Computed values

According to r²SCAN+rVV10, CdGa2Cl8 (space group #12) has an rms vibrational amplitude of cadmium along a single axis at T = 298 K of 0.180 Å, an rms vibrational amplitude of gallium along a single axis at T = 298 K of 0.161 Å and an rms vibrational amplitude of chlorine along a single axis at T = 298 K of 0.185 Å.
According to r2SCAN meta-GGA, DyAlO3 (space group Pnma) has an rms vibrational amplitude of dysprosium along a single axis at T = 298 K of 0.060 Å, an rms vibrational amplitude of aluminum along a single axis at T = 298 K of 0.055 Å and an rms vibrational amplitude of oxygen along a single axis at T = 298 K of 0.066 Å.
At the r2SCAN meta-GGA level, Gd3MnAlS7 (space group #173) shows an rms vibrational amplitude of gadolinium along a single axis at T = 298 K of 0.091 Å, an rms vibrational amplitude of manganese along a single axis at T = 298 K of 0.098 Å, an rms vibrational amplitude of aluminum along a single axis at T = 298 K of 0.088 Å and an rms vibrational amplitude of sulfur along a single axis at T = 298 K of 0.089 Å.
According to r²SCAN+rVV10, GeSiSe3 (space group #12) has an rms vibrational amplitude of germanium along a single axis at T = 298 K of 0.141 Å, an rms vibrational amplitude of silicon along a single axis at T = 298 K of 0.111 Å and an rms vibrational amplitude of selenium along a single axis at T = 298 K of 0.125 Å.
According to r²SCAN+rVV10, BaSr5Te6 (space group #12) has an rms vibrational amplitude of barium along a single axis at T = 298 K of 0.109 Å, an rms vibrational amplitude of strontium along a single axis at T = 298 K of 0.112 Å and an rms vibrational amplitude of tellurium along a single axis at T = 298 K of 0.108 Å.
At the r2SCAN meta-GGA level, PtS (space group #84) shows an rms vibrational amplitude of platinum along a single axis at T = 298 K of 0.064 Å and an rms vibrational amplitude of sulfur along a single axis at T = 298 K of 0.065 Å.
According to r²SCAN+rVV10, Rb2AgBr3 (space group #62) has an rms vibrational amplitude of rubidium along a single axis at T = 298 K of 0.167 Å, an rms vibrational amplitude of silver along a single axis at T = 298 K of 0.188 Å and an rms vibrational amplitude of bromine along a single axis at T = 298 K of 0.167 Å.
At the r²SCAN+rVV10 level, Ba3SrCa2Te6 (space group #12) shows an rms vibrational amplitude of barium along a single axis at T = 298 K of 0.110 Å, an rms vibrational amplitude of strontium along a single axis at T = 298 K of 0.108 Å, an rms vibrational amplitude of calcium along a single axis at T = 298 K of 0.117 Å and an rms vibrational amplitude of tellurium along a single axis at T = 298 K of 0.108 Å.
At the r²SCAN+U level, 4H-BaSrMn2O6 shows an rms vibrational amplitude of barium along a single axis at T = 298 K of 0.079 Å, an rms vibrational amplitude of strontium along a single axis at T = 298 K of 0.085 Å, an rms vibrational amplitude of manganese along a single axis at T = 298 K of 0.055 Å and an rms vibrational amplitude of oxygen along a single axis at T = 298 K of 0.082 Å.
According to r2SCAN meta-GGA, IrSe2F (space group C2/m) has an rms vibrational amplitude of iridium along a single axis at T = 298 K of 0.073 Å, an rms vibrational amplitude of selenium along a single axis at T = 298 K of 0.084 Å and an rms vibrational amplitude of fluorine along a single axis at T = 298 K of 0.108 Å.
According to r2SCAN meta-GGA, MgZn2O3 (space group Imm2) has an rms vibrational amplitude of magnesium along a single axis at T = 298 K of 0.081 Å, an rms vibrational amplitude of zinc along a single axis at T = 298 K of 0.084 Å and an rms vibrational amplitude of oxygen along a single axis at T = 298 K of 0.082 Å.
At the r2SCAN meta-GGA level, AgCuS (space group Cmcm) shows an rms vibrational amplitude of silver along a single axis at T = 298 K of 0.195 Å, an rms vibrational amplitude of copper along a single axis at T = 298 K of 0.145 Å and an rms vibrational amplitude of sulfur along a single axis at T = 298 K of 0.128 Å.
At the r2SCAN meta-GGA level, RbYO2 (space group #166) shows an rms vibrational amplitude of rubidium along a single axis at T = 298 K of 0.106 Å, an rms vibrational amplitude of yttrium along a single axis at T = 298 K of 0.067 Å and an rms vibrational amplitude of oxygen along a single axis at T = 298 K of 0.081 Å.
According to r2SCAN meta-GGA, VPt3 (space group #221) has an rms vibrational amplitude of vanadium along a single axis at T = 298 K of 0.065 Å and an rms vibrational amplitude of platinum along a single axis at T = 298 K of 0.059 Å.
According to r²SCAN+U, ZnMn4O8 (space group R-3m) has an rms vibrational amplitude of zinc along a single axis at T = 298 K of 0.095 Å, an rms vibrational amplitude of manganese along a single axis at T = 298 K of 0.075 Å and an rms vibrational amplitude of oxygen along a single axis at T = 298 K of 0.076 Å.
At the r2SCAN meta-GGA level, La6MoO12 (space group #148) shows an rms vibrational amplitude of lanthanum along a single axis at T = 298 K of 0.073 Å, an rms vibrational amplitude of molybdenum along a single axis at T = 298 K of 0.064 Å and an rms vibrational amplitude of oxygen along a single axis at T = 298 K of 0.090 Å.